formula  space group  system  theory  cleavage energy [J/m2]
ordered AuBr0.5I0.5  No. 101  2D form, 4 layers  rVV10  0.40
InSbO3  R-3  sheet, 2 layers  r2SCAN+D3(BJ)  0.25
SbP  No. 160  2D form, 1 layer  PBEsol+D3(BJ)  1.20
SbTeBr  P3m1  sheet, 2 layers  r2SCAN+D3(BJ)  0.34
Ti2PdS6  No. 2  2D form, 1 layer  r2SCAN+D3(BJ)  0.43
ordered SnS0.5Se1.5  No. 8  2D form, 1 layer  rVV10  0.37
WReO6  Amm2  sheet, 2 layers  rev-vdW-DF2  0.38
V2MoSe6  No. 12  2D form, 1 layer  rVV10  0.47